First-principles data

Calculations on an isolated HfO2(011) slab of 5 cation layers cleaved from the bulk polar orthorhombic Pmn21 phase (indexed on a 3.4 × 5.1 × 3.8 Å cell, at -3% biaxial strain, bare, faces named by its polarization as cut) with r2SCAN+rVV10 (remark: not checked against measurements) yield an energy of the equally strained crystal that it was cut from relative to the bulk monoclinic (P21/c) phase without strain of 192.7 meV per cation.